r2SCAN meta-GGA gives a Ga atom (bonded to 4 O; 3.93 Å from the defect) at an O vacancy (charge 0; the missing O was bonded to 1 In, 1 Ga and 1 Zn; nearest metals Zn at 1.7 Å, In at 2.0 Å, Ga at 2.6 Å, Zn at 3.2 Å and Ga at 3.6 Å) in amorphous In-Ga-Zn oxide (In:Ga:Zn = 1:3:2) (remark: such values missed their lab check; a learned potential made the glass) a ⁷¹Ga quadrupolar coupling constant C_Q of 9.9 MHz and a η (EFG) of 0.24. RPBE//r2SCAN+rVV10 predicts that the ligand transfer F* + TiCl4 → Cl* + TiFCl3, which hands Cl to a top Al atom (originally bonded to 4 F and 2 O) on a-AlOF (surface area of 1.39 nm² per cell) (remark: r2SCAN+rVV10 missed its lab check on barriers; a higher saddle may lie on the way; a lower path may exist; one site of one small amorphous model; the barrier may be largely the molecule's release from another site; the product has a lower form; the starting site has a lower form) has a maximum energy climb along the path through desorption, from any state to a later one of 2.02 eV. r2SCAN meta-GGA predicts that a dangling bond on an As atom bonded to two Ga and one Al, close to the interface of As-terminated GaAs(001) with Al2O3 (1.0 Å into the GaAs from interface 2, the lower As-terminated (001) face of GaAs against Al2O3, total charge 0, reaction: among the atoms of As• + HF, a step that breaks As-H and Al-F and forms As-H and Al-F) (remark: one path at one site in one model; a more direct path may be much lower; an end point may not be fully relaxed; more than one step, with one saddle converged; not checked against measurements) has a forward barrier height of 1.94 eV and a reverse activation energy of 0.82 eV. RPBE-D3//r2SCAN+rVV10 gives aniline adsorbed on Si(100)-(2×1), with one H on each dimer atom (intact molecule, surface coverage 0.85 nm^-2) (remark: not checked against measurements) an adsorption energy (negative if bound) of -0.37 eV. transition-state theory on r2SCAN+rVV10 predicts that the reaction O-H* + Ru(EtCp)2 → O-Ru(EtCp)* + EtCpH (Ru(EtCp)2 = bis(ethylcyclopentadienyl)ruthenium) at a full inhibitor layer of butylphosphonic acid (bound by BuPO3H2 + OH* → PC4H10O3* + H2O; 3.3 per nm²), less one molecule per cell, on non-crystalline HfO2 with 6.7 surface OH groups per square nanometer (1.19 nm² slab cell, gas phase at 10 Pa) (remark: not checked against measurements; an unconfirmed saddle; one patch of a glass that a learned potential made; with estimated vibrations) has an Arrhenius parameter E_a for the rate constant from the adsorbed state at 250 °C of 2.09 eV, a log10 of the attempt frequency for reaction from the adsorbed state in s⁻¹ at 250 °C of 12.2, a log10 of the first-order rate constant for reaction of the adsorbed species, in s⁻¹, at 250 °C of -7.8, a log10 of the back-reaction rate constant in s⁻¹ at 250 °C of 12.1 and a log10 of the reactive uptake coefficient at 250 °C of -13.6. RPBE gives a 5-atom Pd cluster on TiN(111), with a full layer of NH in the places of the next N (lowest form found, unreacted with the surface) (remark: the same calculation in r2SCAN+rVV10 missed its lab check; a lower flat form between the capping groups may have been missed; a cluster changed between flat and heaped in this method; an idealized termination) an E_b/n relative to isolated adatoms (positive = attractive) of 1.07 eV, a single-atom removal energy, referenced to an isolated adatom on the surface of 1.25 eV, an average energy per atom needed to remove all atoms of the cluster from the surface to vacuum as free atoms of 1.60 eV and an energy required to break up into separate 3- and 2-atom clusters on the surface of 2.23 eV. r2SCAN + harmonic transition-state theory gives migration of the N interstitial in cubic V (space group Im-3m, #229) (remark: this method missed its lab check on diffusivities; run without spin, though r2SCAN would give the crystal moments) a common logarithm of the diffusion constant in m² s⁻¹ at 100 °C of -26.7, a common logarithm of the diffusion constant in m² s⁻¹ at 400 °C of -17.7, a common logarithm of the diffusion constant in m² s⁻¹ at 800 °C of -13.6, an apparent activation energy of the diffusion coefficient at 400 °C of 1.49 eV and a log10 of the diffusion pre-exponential factor D_0 (m²/s) at 400 °C of -6.6. HSE06 (relaxed in HSE06) + transition-state theory with r2SCAN prefactors predicts that oxygen vacancy in 1:3:6 amorphous In-Ga-Zn oxide (In:Ga:Zn cation ratio) (sample #7, 154 atoms) (remark: a learned potential made the glass; not checked against measurements) has a trap-limited defect diffusivity at 100 °C as log10(D in cm²/s), E_F at the CBM, trapping in charge state 0 of -33.2, a trap-limited defect diffusivity at 200 °C as log10(D in cm²/s), E_F at the CBM, trapping in charge state 0 of -26.6, a trap-limited defect diffusivity at 300 °C as log10(D in cm²/s), E_F at the CBM, trapping in charge state 0 of -22.2 and a trap-limited defect diffusivity at 400 °C as log10(D in cm²/s), E_F at the CBM, trapping in charge state 0 of -19.2.